r2SCAN+rVV10 gives a ferroelectric o-phase (Pca21) Hf₀.₅Zr₀.₅O₂ (001) layer between two grounded Mo (110) contacts (8 cation planes thick, ordered alloy, bcc Mo strained to fit the film, abrupt single-domain model, polarization counted from cubic fluorite, with Nb in place of the metal of the electrode's first plane at its top interface, at the top electrode) (remark: this method missed its lab check; includes any change in the interface's bonding) a Φn(P away from electrode) − Φn(P toward electrode) of -0.13 eV and an effective screening length λ_eff of -0.010 Å.

LDA on r2SCAN+rVV10 geometries predicts that a metal-ferroelectric-metal stack of (111)-oriented Pca2_1 Hf₀.₅Zr₀.₅O₂ and Pt(111) electrodes at zero bias (6 cation planes thick, ordered alloy, fcc Pt strained to fit the film, abrupt single-domain model, polarization counted from cubic fluorite, with 1 O added for each outermost cation at its top interface, at the bottom electrode) (remark: the same calculation in r2SCAN+rVV10 missed its lab check; an electrode reconstructed; includes any change in the interface's bonding) has a Φn(P away from electrode) − Φn(P toward electrode) of 0.19 eV.

PBEsol on r2SCAN+rVV10 geometries predicts that a shorted capacitor of wurtzite ZnO (0001) between Ni(111) electrodes (8 cation planes thick, fcc Ni strained to fit the film, abrupt single-domain model) (remark: the same calculation in r2SCAN+rVV10 missed its lab check; a band edge is near the Fermi level in r2SCAN+rVV10, so carriers may spill into the film; includes any change in the interface's bonding) has a Φn(P away from electrode) − Φn(P toward electrode) of -0.66 eV.

LDA on r2SCAN+rVV10 geometries gives a ferroelectric o-phase (Pca21) Hf₀.₅Zr₀.₅O₂ (001) layer between two grounded Zr (0001) contacts (8 cation monolayers, chemically ordered, hcp Zr epitaxially strained to the ferroelectric, atomically sharp interfaces, monodomain, P referenced to the Fm-3m fluorite phase) (remark: the same calculation in r2SCAN+rVV10 missed its lab check; the electrode is strained by up to 6.6%; an electrode reconstructed; includes any change in the interface's bonding) a Φn(P away from electrode) − Φn(P toward electrode) of -0.59 eV.

RPBE on r2SCAN+rVV10 geometries gives a shorted capacitor of wurtzite Ga0.67Sc0.33N (0001) between Hf(0001) electrodes (8 cation planes thick, ordered alloy with zigzag chains of the rarer cation, hcp Hf strained to fit the film, single domain) (remark: the same calculation in r2SCAN+rVV10 missed its lab check; an interface reacted; rough, as the potential in the film isn't linear; includes any change in the interface's bonding) a Φn(P away from electrode) − Φn(P toward electrode) of -0.38 eV.

PBEsol with a finer k-mesh on r2SCAN+rVV10 geometries gives a metal-ferroelectric-metal stack of (001)-oriented Pca2_1 Hf₀.₅Zr₀.₅O₂ and Cu(001) electrodes at zero bias (8 cation layers, ordered cation arrangement, fcc copper pseudomorphic to the film, single ferroelectric domain, abrupt junctions, P relative to centrosymmetric cubic fluorite) (remark: the same calculation in r2SCAN+rVV10 missed its lab check; includes any change in the interface's bonding) a Φn(P away from electrode) − Φn(P toward electrode) of -0.35 eV.

spin-polarized r2SCAN+rVV10 on geometries relaxed without spin gives a ferroelectric o-phase (Pca21) Hf₀.₅Zr₀.₅O₂ (001) layer between two grounded Pd (110) contacts (8 cation layers, ordered cation arrangement, fcc palladium pseudomorphic to the film, single ferroelectric domain, abrupt junctions, P relative to centrosymmetric cubic fluorite) (remark: the same calculation in r2SCAN+rVV10 missed its lab check; an electrode reconstructed; includes any change in the interface's bonding) a Φn(P away from electrode) − Φn(P toward electrode) of -0.48 eV.

PBEsol with a finer k-mesh on r2SCAN+rVV10 geometries gives (0001)-oriented wurtzite-type Al₀.₈₆Sc₀.₁₄N between N-terminated MoN(0001) electrodes at zero bias (8-cation-layer monodomain film, minority cations ordered in zigzag chains, sharp interfaces, NiAs-structure MoN electrodes strained to the film lattice) (remark: the same calculation in r2SCAN+rVV10 missed its lab check; an electrode reconstructed; sensitive to spin; includes any change in the interface's bonding) a Φn(P away from electrode) − Φn(P toward electrode) of -0.69 eV.

RPBE on r2SCAN+rVV10 geometries gives an orthorhombic (Pca2_1) Hf₀.₅Zr₀.₅O₂(001) ferroelectric capacitor with Ti-terminated TiN(111) electrodes at zero bias (8 cation planes thick, ordered alloy, rock-salt TiN strained to fit the film, abrupt single-domain model, polarization counted from cubic fluorite, with 1/2 H added for each outermost cation at its top interface, at the bottom electrode) (remark: the same calculation in r2SCAN+rVV10 missed its lab check; includes any change in the interface's bonding) a Φn(P away from electrode) − Φn(P toward electrode) of 0.53 eV.

PBEsol on r2SCAN+rVV10 geometries predicts that a shorted capacitor of polar (Pca21) Hf0.5Zr0.5O2 (001) between Si-ended CoSi2(001) electrodes (8 cation planes thick, ordered alloy, fluorite-type CoSi2 strained to fit the film, abrupt single-domain model, polarization counted from cubic fluorite, with 1 O added for each outermost cation at its top interface, at the top electrode) (remark: the same calculation in r2SCAN+rVV10 missed its lab check; the electrode is strained by up to 5.1%; an electrode reconstructed; includes any change in the interface's bonding) has a Φn(P away from electrode) − Φn(P toward electrode) of 0.23 eV.

PBEsol on r2SCAN+rVV10 geometries predicts that a shorted capacitor of polar (Pca21) Hf0.5Zr0.5O2 (001) between Ti(0001) electrodes (8 cation planes thick, ordered alloy, hcp Ti strained to fit the film, abrupt single-domain model, polarization counted from cubic fluorite) (remark: the same calculation in r2SCAN+rVV10 missed its lab check; includes any change in the interface's bonding) has a Φn(P away from electrode) − Φn(P toward electrode) of 0.47 eV.

LDA on r2SCAN+rVV10 geometries predicts that a ferroelectric o-phase (Pca21) ZrO₂ (111) layer between two grounded Ru (0001) contacts (6 cation planes thick, hcp Ru strained to fit the film, abrupt single-domain model, polarization counted from cubic fluorite, with 1/2 O removed and 1/2 N added for each outermost cation at its top interface, at the bottom electrode) (remark: the same calculation in r2SCAN+rVV10 missed its lab check; includes any change in the interface's bonding) has a Φn(P away from electrode) − Φn(P toward electrode) of -0.24 eV.

LDA on r2SCAN+rVV10 geometries predicts that a RhAl(110)/FE-ZrO₂(001) (Pca2_1)/RhAl(110) junction at zero bias (short circuit) (8-cation-layer monodomain film, abrupt interfaces, CsCl-type RhAl electrodes strained to match, cubic fluorite as the polarization reference) (remark: the same calculation in r2SCAN+rVV10 missed its lab check; includes any change in the interface's bonding) has a Φn(P away from electrode) − Φn(P toward electrode) of -0.49 eV.

r2SCAN+rVV10 gives ferroelectric t-PbZr₀.₅Ti₀.₅O₃(001) (P4mm) between (001)-oriented palladium plates with no voltage across them (16 cation planes thick, ending in (Zr,Ti)O2 below and PbO above, ordered alloy, fcc Pd strained to fit the film, single domain, at the bottom electrode) (remark: this method missed its lab check; sensitive to the k-mesh; sensitive to spin; an interface reacted; includes any change in the interface's bonding) a Φn(P away from electrode) − Φn(P toward electrode) of 1.26 eV and an effective screening length λ_eff of 0.069 Å.

PBEsol with a finer k-mesh on r2SCAN+rVV10 geometries gives a metal-ferroelectric-metal stack of (111)-oriented Pca2_1 ZrO₂ and Ag(111) electrodes at zero bias (single-domain slab with 6 cation planes, fcc silver strained to fit it, atomically abrupt interfaces, polarization measured from the cubic fluorite structure) (remark: the same calculation in r2SCAN+rVV10 missed its lab check; the electrode is strained by up to 6.2%; includes any change in the interface's bonding) a Φn(P away from electrode) − Φn(P toward electrode) of 0.48 eV.

PBEsol with a finer k-mesh on r2SCAN+rVV10 geometries gives a shorted capacitor of tetragonal (P4mm) PbTiO3 (001) between Ir(001) electrodes (16 cation planes thick, ending in TiO2 below and PbO above, fcc Ir strained to fit the film, abrupt single-domain model, at the top electrode) (remark: the same calculation in r2SCAN+rVV10 missed its lab check; carriers spilled into the film in r2SCAN+rVV10, so barriers and fields reflect a pinned band edge, not the interface; includes any change in the interface's bonding) a Φn(P away from electrode) − Φn(P toward electrode) of -0.22 eV.